Computed values

GaAl4As2Sb3 (space group R3m), P replacing Sb (P_Sb) (next to 3 Al and 1 Ga), 1 out of 12
functional: r2SCAN meta-GGA
lattice constant a: 4.198 Å
lattice constant c: 51.39 Å
mean distance from the doped site to its 4 nearest neighbours: 2.418 Å
change in volume per atom: -1.857 %

lithium oxide(100) surface (space group P42/mnm), slab thickness = 10.7 Å
functional: r2SCAN+D4
electron affinity: 0.8 eV

BeZnSe2 (space group Pmc21)
functional: HSE06 hybrid DFT
calculated band gap: 3.4 eV

In2Si2Te5S, isolated sheet
functional: HSEsol
remark: doubtful
electron affinity: 4.4 eV

Sr-Zn compound SrZn3 (space group Pmmn), (100) facet, slab thickness = 4.3 Å
functional: r2SCAN+SOC
remark: doubtful
density of states within about 0.2 eV of the Fermi level: 0.720 states/eV per atom

VFe4AlSi2 (space group R-3m), (11-20) surface, 3.9 Å film
functional: MVS
remark: doubtful
net moment: 1.0 μB/atom

W2Ti2Mo4Se15S (space group P1)
functional: HSE06+D3(BJ)
density of states within about 0.4 eV of the Fermi level: 0.205 states/eV per atom

Mn2GeBr6 (space group C2/m)
functional: rVV10
remark: without LO-TO splitting
top optical phonon: 193 cm-1

niobium vanadium fluoride (NbVF6) (space group Fm-3m), Zr replacing Nb (Zr_Nb), 1 out of 4
functional: HSE06 hybrid DFT
remark: not the ground state
net spin moment of the cell: 9 μB
largest spin moment on one atom: 2.685 μB

IrRhNi2 (space group I-4m2)
functional: SevenNet-0 (machine-learned potential)
energy of formation: 0.0 eV/atom

MnFeB2 (space group Amm2), (010) surface, 7.2 Å film
functional: GGA-PBEsol
density of states within about 0.2 eV of the Fermi level: 0.575 states/eV per atom
spin polarisation near the Fermi level: -13.37 %
largest spin moment on one atom: 2.766 μB

W3S2Te2Se2 (space group Imm2)
functional: HSE06 hybrid DFT
calculated band gap: 0.4 eV

Ag-Pt-Au-Al compound AgPt3Au4Al8 (space group P1)
functional: r2SCAN meta-GGA
density of states within about 0.4 eV of the Fermi level: 0.191 states/eV per atom

Mg5Ga2 (space group C2/c), (001) surface, 9.1 Å film
functional: DFT-LDA
density of states within about 0.2 eV of the Fermi level: 0.372 states/eV per atom

Ag-Al compound AgAl, slab cut parallel to the (100) plane, film thickness ~9 Å, {110}-oriented with respect to the parent cubic axes, Ga in place of the outermost Al
functional: vdW-DF2
remark: doubtful
density of states within about 0.2 eV of the Fermi level: 0.366 states/eV per atom

zirconium titanium nitride (ZrTiN) (space group C2/m), (010) facet, slab thickness = 9.5 Å
functional: rMS-RPBEl
calculated band gap: 0.0 eV

Ta-Nb compound Ta2Nb (space group I4/mmm), (100) facet, slab thickness = 11.5 Å
functional: r2SCAN meta-GGA
surface energy: 2.7 J/m2

Mg2La3In (space group C2/m), Hg substituting for In, 1 in 4
functional: r2SCAN+SOC
density of states within about 0.4 eV of the Fermi level: 0.935 states/eV per atom

magnesium orthogermanate (space group R-3), neutral Mg monovacancy (V_Mg) (site 2 of 2), 42 atoms per supercell, pure elements as reference
functional: PET-OMat-S+D3(BJ) (machine-learned potential)
defect formation energy: 8.4 eV

iron nickel boride (Fe5NiB6) (space group Amm2), neutral Fe monovacancy (V_Fe) (site 1 of 3), 36-atom host supercell
functional: GGA-PBEsol
mean outward shift of the defect site's first shell of neighbours: -0.036 Å
largest shift of a host atom: 0.077 Å

Ti-Pt compound TiPt4, slab cut parallel to the (001) plane, around 14 Å in thickness, indices relative to the ordered structure's axes, outermost Pt exchanged for Ir
functional: HISS+SOC
calculated band gap: 0.0 eV

Pt3AgGa2 (space group P4/mmm), (110) surface, 6.1 Å film
functional: r2SCAN meta-GGA
mean distance to the nearest neighbour: 2.578 Å
distance between the film's outermost nuclei: 4.722 Å
shortest distance between two atoms: 2.455 Å

SnGe3Si10 (space group R3m), Sb replacing Ge (Sb_Ge) (site 2 of 3), 1 out of 9
functional: BLYP
density of states within about 0.4 eV of the Fermi level: 0.175 states/eV per atom

V-Mo-Rh compound V5Mo4Rh (space group P4/mmm), (110) facet, slab thickness = 6.4 Å
functional: HSE12
remark: doubtful: it includes the strain energy of another functional's geometry
surface energy: 3.1 J/m2